First-principles data

Within r²SCAN, an O atom (bonded to 3 Ga; 3.79 Å from the defect) at interstitial H (charge +1; as a hydroxyl; nearest metals Ga at 2.3 Å, Ga at 2.4 Å, Ga at 2.6 Å, Zn at 2.6 Å and Zn at 3.0 Å) in a-Ga-Zn-O (cation ratio Ga:Zn = 2:1) (remark: such values missed their lab check; a learned potential made the glass) is found to have a quadrupole coupling C_Q of ¹⁷O of 5.81 MHz and a field-gradient asymmetry η of 0.41.
Within ωB97M-V/SMD//B3LYP-D4, the second transition state in the aqueous cleavage of the Si-H bond of Si(OH)-H on an edge of a ten-atom cage cut from silicon and capped with H, as on a (100) face (a cluster model of silicon) by OH⁻ with N(CH3)4⁺ (3 further explicit waters, etchant at 1 mol/L, its parts already together, associative path; at this point: Si-H breaks and H transfer) is found to have a Si-H Wiberg bond order (bond to the leaving group) of 0.13, an intrinsic atomic orbital charge on the central Si of 1.07 e and an intrinsic atomic orbital charge on the leaving H of -0.49 e.
an extra silver atom in fluorosilicate glass (SiOF) with F content of 7% (ensemble mean over amorphous models, lowest-energy site in each) was studied in PBEsol on r²SCAN geometries (remark: not checked against measurements; the glass is a bond-switching model), where its transition level above valence band (+1/0) equals 3.78 eV and its transition level above valence band (0/-1) equals 4.61 eV.
Cr on Pb's site in Pb2ZrTiO6 (R3m) (on the 3a site with 9 O neighbours at a mean 2.77 Å) was studied in r²SCAN with HSE06 band edges (remark: a lower state may be missing; less sure for a partly filled d or f shell; the host's gap is unsure; this method missed its lab check), where its transition level above valence band (0/-1) equals 3.28 eV and its transition level below conduction band (0/-1) equals 0.60 eV.
Within HSE06 on r²SCAN geometries, α-Ga2O3 (R-3c) with Ti at 3.12% of the Ga positions and a dopant density of 1.3 × 10²¹ /cm³ (q = 0 dopants in a periodic supercell, undoped-host r2SCAN lattice parameters, 1 site symmetry, scalar-relativistic) (remark: not checked against measurements; another form is close in energy, and other methods may prefer it) is found to have a mean energy of the second-lowest majority-spin Ti d level in the conduction band (above the valence band edge) of 8.18 eV, a bottom of the second-lowest majority-spin Ti d level in the conduction band (above the valence band edge) of 8.12 eV, a top of the second-lowest majority-spin Ti d level in the conduction band (above the valence band edge) of 8.24 eV, a filling of the second-lowest majority-spin Ti d level in the conduction band of 0.0 % and a share on Ti of the second-lowest majority-spin Ti d level in the conduction band of 34 %.
Within r²SCAN + one-dimensional multiphonon theory with HSE06 coupling, a vacancy of Zr in ZrSiO4 (I41/amd) (net spin 0 μB at charge 0 and 1 μB at charge -1, in a metastable form at charge -1) (remark: the spin is unsure; a lower electronic state was found; one charge is never the lowest (negative U); the carrier changes its orbital on the way; near or past the s-wave limit, so it only shows fast capture; such values missed their lab check badly, and real capture can be far faster) is found to have a direct multiphonon capture cross-section at 300 K (hole capture at charge -1) of 2.5e-13 cm².
Within PBEsol with a finer k-mesh on r²SCAN+rVV10 geometries, FE Hf0.5Zr0.5O2(111) (Pca2_1) between (111)-oriented platinum plates with no voltage across them (6 cation planes thick, ordered alloy, fcc Pt strained to fit the film, abrupt single-domain model, polarization counted from cubic fluorite, with W in place of all the outermost cations and 1 O added for each outermost cation at its top interface, polarized toward the top interface) (remark: the same calculation in HSE06 missed its lab check; an electrode reconstructed; the film became distorted at an interface) is found to have an electron barrier (interface that the polarization points away from) of 2.04 eV, an electron barrier (interface that the polarization points toward) of 1.64 eV, a hole barrier (interface that the polarization points away from) of 2.06 eV and a hole barrier (interface that the polarization points toward) of 2.45 eV.
Within HSE06 on r²SCAN+rVV10 geometries, wurtzite ZnS with Mg on 33.3% of the cation sites (stress-free, one quasi-random Zn32Mg16S48 cell) (remark: this method missed its lab check) is found to have a calculated band gap (counting any defect levels) of 3.8 eV.
a bilayer of GaSe-type GaInS2 (S-Ga-In-S from the bottom) midway between AbbA BaaB and AbbA CbbC stacking (stacking sequence read from the bottom up, capital letters denote anions) was studied in DFT-LDA (remark: not checked against measurements), where its energy relative to AbbA BaaB stacking equals 15.88 meV per unit cell, its interlayer spacing between the facing atomic planes equals 3.054 Å and its electrostatic potential step (vacuum above minus below) equals -731.2 mV.
Within r²SCAN, the Ti-H pair (Ti(Si)–H(i)) in 4H-SiC (P63mc) (Si(k) site, total magnetization 0 μ_B (q = +1) and 1 μ_B (q = 0)) (remark: one charge is never the lowest (negative U); such energies were too low in their lab check) is found to have a vertical emission energy if radiative (electron capture at charge +1) of 0.25 eV, a vertical photoionization energy (electron release from charge 0) of 1.39 eV, a vertical emission energy if radiative (hole capture at charge 0) of 1.22 eV and a vertical photoionization energy (hole release from charge +1) of 2.36 eV.
a wurtzite AlN(0001) film sandwiched between Ti-terminated TiN(111) electrodes under short-circuit conditions (8 cation planes thick, rock-salt TiN strained to fit the film, abrupt single-domain model, with 1/3 N removed for each outermost cation at its top interface, polarized toward the top interface) was studied in LDA on r²SCAN+rVV10 geometries (remark: the same calculation in HSE06 missed its lab check; sensitive to spin), where its electron barrier (interface that the polarization points away from) equals 1.94 eV, its electron barrier (interface that the polarization points toward) equals 1.58 eV, its hole barrier (interface that the polarization points away from) equals 2.38 eV and its hole barrier (interface that the polarization points toward) equals 2.74 eV.
Within r²SCAN, a La interstitial defect in cubic CaF2 (in the energetically most favorable arrangement on its migration route) (remark: not checked against measurements) is found to have a lowest principal value of the elastic dipole (positive if it expands the crystal) (charge +3, Fermi level at the valence band top) of 22.1 eV, a middle principal value of the elastic dipole (positive if it expands the crystal) (charge +3, Fermi level at the valence band top) of 22.1 eV and a highest principal value of the elastic dipole (positive if it expands the crystal) (charge +3, Fermi level at the valence band top) of 24.0 eV.
Within r²SCAN, calcium interstitial at the 30° Shockley partial in Si (Fd-3m) (Burgers vector 1/6⟨112⟩, line along ⟨110⟩, glide plane (111), core structure: glide set, with its core atoms paired along the line, one defect per 15.4 Å of line) is found to have a distance from Ca to its nearest atom (at the core, charge +2) of 2.80 Å, a Löwdin charge of Ca (at the core, charge +2) of 1.77 e, a distance of its best site from the core's centre (charge +2) of 0.9 Å and an excess Voronoi volume of its best site in the clean core (charge +2) of 3.1 %.
the reaction MoH(Cp)* → MoH* + (Cp)* on Mo/Si-terminated tetragonal MoSi2(110) was studied in RPBE//rev-vdW-DF2 (remark: the saddle has no imaginary mode on a rigid slab), where its activation barrier from the adsorbed reactant equals 2.90 eV.
a ligand-transfer intermediate in the gas-phase reaction WBr5 + AlI3 → WBr4I + AlBrI2 (doublet, with both the old and the new bonds) was studied in ωB97X-D3(BJ), where its entropy at 298 K and 1 bar relative to the separated reactants equals -188.6 J/(mol K), its total Hirshfeld charge on the first reactant's atoms equals 0.08 e and its net spin population on the first reactant's atoms equals 0.97.
The band of the O-H stretch of hydrogen-bonded OH bonded to three Mg (the lower in wavenumber of 2 such; one mode per cell) at the reacting site after the step O-H* + Hf(NMe2)4 → O-Hf(NMe2)3* + HNMe2 on MgO(111) surface carrying 13.1 bridging OH groups per nm² (cell covering 0.9 square nanometres) was studied in rev-vdW-DF2 (remark: not checked against measurements; the product may have lower forms), where its infrared intensity (per cell, field normal to the surface) equals 160 km/mol.
An O atom (bonded to 2 In and 1 Ga; 3.19 Å from the defect) at an O vacancy (charge 0; the missing O was bonded to 3 In and 1 Ga; nearest metals In at 1.7 Å, Ga at 2.1 Å, In at 2.3 Å, In at 2.4 Å and Ga at 3.0 Å) in a-In-Ga-O (cation ratio In:Ga = 1:2) was studied in LAK on r²SCAN geometries (remark: such values missed their lab check; a learned potential made the glass), where its quadrupole coupling C_Q of ¹⁷O equals 4.08 MHz.
The band of the rock of CH3 bonded to Al (the lower in wavenumber of 2 such; 2 modes per cell) at the reacting site after the step Hf-O-H* + AlMe3 → Hf-O-AlMe2* + CH4 (earlier: HfCl4 binds at O-H and loses Cl as HCl, then H2O replaces the grafted group's Cl with OH, releasing HCl (three times)) on α-cristobalite SiO2(101) with 4.9 single silanols per nm² (1.6 nm² cell) was studied in r²SCAN+rVV10 (remark: not checked against measurements; the product may have lower forms), where its infrared intensity (per cell, field normal to the surface) equals 6.4 km/mol.
isolated In(ads) at step B (triangular microfacet) of Ir(111) was studied in transition-state theory on r²SCAN+rVV10 (remark: this method missed its lab check on barriers; the program warned about an electronic state), where its rate per path of hopping on the terrace (25 °C) equals 5e+10 s⁻¹.
Within r²SCAN, Pb-site W in orthorhombic perovskite ZrPbO3 (Pbam) (Wyckoff letter h, multiplicity 4, 8-fold coordinated by O, mean bond length 2.73 Å) (remark: the spin is unsure; this charge state isn't settled) is found to have a local moment on the W atom (charge +2, in its PAW sphere) of 1.62 μB, a local moment on the W atom (charge -1, in its PAW sphere) of 2.13 μB and a local moment on the W atom (charge -2, in its PAW sphere) of 1.51 μB.
Within RPBE on rescaled r²SCAN geometries, interstitial N paired with Ti substituting for Al in Al2Cu (I4/mcm) (θ-phase, 96 lattice sites per supercell, pair distance 4.54 Å, sharing no host neighbours, N sitting next to 4 Al atoms) (remark: not checked against measurements) is found to have a binding energy (positive if they attract) of 0.074 eV.
AlMe2(OiPr) adsorbed on bare monoclinic HfO2(001) (coverage 0.95 per nm², reacted: split into AlC4H10O (on Hf and O) and CH3 (on Hf), 1 Al-C bond opened) was studied in rev-vdW-DF2//r²SCAN+rVV10 (remark: not checked against measurements; counts from the monomer, though the vapour can be largely dimers; the surface is metastable, as it has a lower form; other products may be lower), where its reactive adsorption energy from the gas (negative if exothermic) equals -3.95 eV.
An In atom (bonded to 6 O; 2.98 Å from the defect) at an O vacancy holding one H (charge +1; as H on metal; the missing O was bonded to 4 In; nearest metals In at 2.0 Å, In at 2.3 Å, In at 2.4 Å, In at 2.5 Å and In at 3.3 Å) in a-In-Ga-O (cation ratio In:Ga = 2:1) was studied in HSE06 on r²SCAN geometries (remark: such values missed their lab check, which had only other elements; a learned potential made the glass; includes a lasting rearrangement of the glass), where its quadrupole coupling C_Q of ¹¹⁵In equals 199 MHz.
An In atom (bonded to 6 O at 2.10 to 2.42 Å) in a-In-Zn-O (cation ratio In:Zn = 5:1) (pristine structure from quench run 5) was studied in HSE06 on r²SCAN geometries (remark: such values missed their lab check, which had only other elements; a learned potential made the glass; the sign means little, as η is near 1), where its quadrupole coupling C_Q of ¹¹⁵In equals 186 MHz.